Computed values

Ni2In-type CoMnGe was studied in HSE03, where its volume equals 13.3 Å³ per atom.
Pt3NiCo5 (P31m, No. 157) was studied in PET-OMat-S (machine-learned potential), where its bulk modulus equals 209 GPa.
cadmium indium selenide (I4/m, No. 87) was studied in PBEsol+D3(BJ) (remark: without LO-TO splitting), where its highest zone-center phonon equals 248 cm⁻¹.
Within rVV10, diphosphorus trisulfide (Pnma, No. 62) is found to have a formation energy of -0.13 eV per atom. In the lab, P2S3 (phase not stated) shows a formation enthalpy of -19.2 kcal/mol (298 K).
Within GGA-PBEsol, TlKSi (P-6m2, No. 187) is found to have an elastic constant C33 of 31.70 GPa, an elastic constant C44 of 8.06 GPa, a Poisson's ratio (Hill average) of 0.241, a longitudinal speed of sound in a polycrystal of 3.148 km/s, a transverse speed of sound in a polycrystal of 1.839 km/s and an elastic Debye temperature of 192.2 K.
Within PBEsol+DMFT, Ni2VHfGe4 (P4mm, No. 99) (on the lattice of HfTiNi2Ge4) is found to have a largest lasting moment of a d shell in the paramagnet of 0.640 μB, a largest instantaneous moment of a d shell of 2.033 μB and a mass enhancement of the quasiparticles of 1.405.
Within HSE, GaIr2Hf (I4/mmm, No. 139) (-2.4% biaxial strain in the (001) plane, other dimensions held) (remark: without LO-TO splitting) is found to have a highest zone-center phonon of 223 cm⁻¹.
Within HSEsol, SrRh2B2N (I4/mmm) (at 5 GPa) is found to have a lowest optical phonon at the zone centre (negative if imaginary) of 135.0 cm⁻¹.